According to HSE06 hybrid DFT, Co2NiAgAl4(1 0 0) surface (Cmmm) (film thickness 9.1 Å) has a work function of 3.88 eV.
At the HSE06 hybrid DFT level, the (110) surface of NiAl5 (P4/mmm) (7.9 Å film) shows a work function of 4.50 eV.
At the r2SCAN meta-GGA level, V7W6(10-11) surface (R-3m) (film thickness 12.6 Å) shows a work function of 4.28 eV.
According to vdW-DF2, the (100) surface of AuCu2NiSn2 (C2/m) (13.0 Å film) has a work function of 4.72 eV.
At the mBEEF level, CrB-type YGe(1 1 0) surface (film thickness 15.8 Å) shows a work function of 2.39 eV.
At the r2SCAN meta-GGA level, Ba2Mg6In(1 0 0) surface (C2/m) (film thickness 15.9 Å) shows a work function of 2.63 eV.
At the optB88-vdW level, the (001) surface of Y2Al (Pnma) (4.7 Å film) shows a work function of 2.70 eV.
According to r2SCAN+SOC, the (110) surface of Ti2TaNbC4 (P4mm) (11.0 Å film) has a work function of 3.71 eV.
At the HSE06 hybrid DFT level, MoRh3Zn2(1 0 1) surface (P4/mmm) (film thickness 5.4 Å) shows a work function of 4.13 eV.
At the HSE06 hybrid DFT level, TiRhPtZn(1 0 0) surface (I-4m2) (film thickness 10.0 Å) shows a work function of 4.49 eV.
At the r2SCAN+SOC level, Ta2Mo3(0001) surface (R-3m) (film thickness 4.6 Å) shows a work function of 3.58 eV.
At the r2SCAN+SOC level, AuZn5(1 0 0) surface (P2_1/m) (film thickness 7.7 Å) shows a work function of 4.41 eV.
According to r2SCAN meta-GGA, La2BiTe(11-20) surface (R-3m) (film thickness 4.6 Å) has a work function of 2.92 eV.
At the GGA-PBEsol level, Ag3Cu7(1 1 0) surface (P4/mmm) (film thickness 4.0 Å) shows a work function of 4.63 eV.
According to HSE06 hybrid DFT, the (10-10) surface of Rh2Au3Zn4 (P-3m1) (11.1 Å film) has a work function of 4.63 eV.
According to HISS+SOC, HfRuPtSi2(1 0 0) surface (I-4m2) (film thickness 3.9 Å) has a work function of 4.60 eV.
At the WC level, a film, in (110) orientation, of SrCd2 (thickness ≈ 11 Å, Ag substituted for the outermost Cd) shows a work function of 3.16 eV.
At the MS-PBEl level, Mg3PdAl3Ge2(10-10) surface (P-62m) (film thickness 11.7 Å) shows a work function of 3.73 eV.
According to r2SCAN meta-GGA, a film, in (110) orientation, of YZr2Ga (about 8 Å thick, orientation given in the ordered crystal's axes, with tantalum in place of the outermost zirconium) has a work function of 3.42 eV.
According to HISS, a (110) film of Pd8Te (about 12 Å thick, with Ni for the outermost Pd) (remark: doubtful: this k-mesh is coarse for a metal) has a work function of 3.96 eV.
At the r2SCAN meta-GGA level, Fe2Pt2Ni5(1 0 0) surface (C2/m) (film thickness 12.0 Å) shows a work function of 4.77 eV.
According to HSEsol, IrGaGe2(1 1 0) surface (Cmcm) (film thickness 10.7 Å) has a work function of 4.55 eV.
At the r2SCAN meta-GGA level, a neutral Ta vacancy (site 1 of 2) in a sheet of Ta2W2MoS10 (30-atom cell) shows a work function of 5.89 eV.
At the DFT-LDA level, Hf2Ir(1 0 0) surface (I4/mmm) (film thickness 6.5 Å) shows a work function of 3.34 eV.
At the DFT-LDA level, a (10-10) film of Ta2Fe3Co (about 12 Å thick (on the ordered crystal's own axes), with Ru for the outermost Fe) shows a work function of 4.24 eV.
According to HISS, IrCo3Ni2(11-20) surface (P3m1) (film thickness 7.7 Å) has a work function of 4.25 eV.
At the DFT-LDA level, BaSr2Fe2O6(1 0 1) surface (I4/mmm) (film thickness 11.3 Å) (remark: not the ground state; doubtful) shows a work function of 3.26 eV.
At the r2SCAN meta-GGA level, FeCo3Pd3(0 1 0) surface (Imm2) (film thickness 3.5 Å) shows a work function of 4.49 eV.
At the TASK level, a (10-11) film of PtAg2 (about 11 Å thick ({511} on the underlying cubic axes)) shows a work function of 4.13 eV.
At the HSE03 level, the (100) surface of Ca4Pd2N (I4/mmm) (7.0 Å film) shows a work function of 2.75 eV.
According to HSE06+D3(BJ), a nanosheet of TaPdTe2 (P2_1/c) (1-layer) has a work function of 4.47 eV.
According to GGA-PBEsol, the (10-10) surface of PtPd2Te6 (R-3) (8.1 Å film) has a work function of 4.79 eV.